| crystal | space group | functional | shear modulus [GPa] | Young's modulus [GPa] |
|---|---|---|---|---|
| Au3In20CrSe32 | Fmm2 | r2SCAN+rVV10 | 15 | 39 |
| TaNi₃ | Pmmn | r2SCAN+rVV10 | 93 | 249 |